{"compound": "zinc-blende manganous sulfide", "method": "BEEF-vdW", "theoretical minimum direct energy gap [eV]": 1.66}